Computed values

r2SCAN+rVV10 gives NaSn30MoSe32 [#8] an energy of formation of -0.5 eV per atom. DFT (r2SCAN) gives NaSr2LaMg4Be4Al8N16 [#82] (non-spin-polarized) an energy of formation of -1.3 eV per atom. DFT (r2SCAN) predicts that YBe2 [#227] has an energy of formation of 0.1 eV per atom. DFT (r2SCAN) gives Y2TeO6 [P321] an energy of formation of -2.8 eV per atom. r2SCAN+rVV10 gives Ca3HfP2Se2 [R-3m] an energy of formation of -1.9 eV per atom. DFT (r2SCAN) gives CaNi15Zn24 [P-1] an energy of formation of -0.2 eV per atom. DFT (r2SCAN) predicts that ScZr2PS4 [#166] has an energy of formation of -1.6 eV per atom. DFT (r2SCAN) predicts that NaTiAl2B4 [P63/mmc] has an energy of formation of -0.3 eV per atom.